Calculated properties

formula, space group, theory, ΔHf [eV atom⁻¹]
Ti3TaSn2B4, P-6m2, PBE, -0.70
NaMn3O6, C2/m, PBE, -1.75